{"formula": "orthorhombic magnesium zinc selenide MgZn2Se3", "sg": "Imm2, #44", "case": "(010) slab, 18.3 Å thick", "xc": "TPSS", "calculated band gap [eV]": 2.13}